Computed values

HSE06@PBE run on 2H-SnS2 in P-3m1, sheet, 2 layers finished: electron affinity = 4.97 eV; vs lab value: SnS2 (P-3m1): electron affinity 4.2 eV